Computed values

Within r2SCAN, NiAs-type FeO (+4.5% uniaxial strain along [11-20]) is found to have a magnetic moment of 0.00 μB per atom.
Within LDA, Li2PtH4 (space group I4/mmm) is found to have a formation energy of -0.52 eV per atom.